Computed values

Within DFT (r2SCAN), Au₇Cu₅ (No. 12) is found to have an average imaginary part of the interband relative permittivity (800–2500 nm) of 22.

Li₂Mn₃O₈Rh (No. 12) was studied in r2SCAN+U, where its net magnetization equals 0.71 μB per atom.